bare (100) facet of MgO, reaction Mg* + SiCl4(g) → [1 Si in Mg's place, with 2 Cl adsorbed]* + MgCl2(g) at a top Mg atom (originally bonded to 5 O), surface unit cell of 1.41 nm²; RPBE//r2SCAN+rVV10 (remark: not checked against measurements); reaction energy of the conversion -0.05 eV
bare amorphous HfO2, reaction Hf* + 2 AlCl3(g) → [2 Al in Hf's place, with 2 Cl adsorbed]* + HfCl4(g) at a top Hf atom (originally bonded to 5 O), 1.19 nm² cell; RPBE//r2SCAN+rVV10 (remark: not checked against measurements; one patch of a glass that a learned potential made; the new atom lies far from the old one's site); reaction energy of the conversion -2.52 eV
bare amorphous Al2O3, reaction Al* + SiF4(g) → [1 Si in Al's place, with 1 F adsorbed]* + AlF3(g) at a top Al atom (originally bonded to 3 O), 1.11 nm² cell; ωB97M-V//r2SCAN+rVV10 (remark: not checked against measurements; one patch of a glass that a learned potential made); reaction energy of the conversion -0.42 eV